rev-vdW-DF2 run on dissociation of adsorbed RhF₆ into adsorbed RhF₅ and F on NH-precovered Rh(111) (6.0 NH per nm²), 1.01 nm² surface supercell (remark: the layer rearranges into a higher form than its reference, and a lower one may exist) finished: Rh–F distance in the transition state, breaking bond = 2.56 Å, magnitude of the imaginary vibrational wavenumber at the saddle point, slab kept rigid = 131 cm⁻¹, q_ads(TS), net Bader charge = -1.88 e, ZPE correction to the forward barrier = -0.02 eV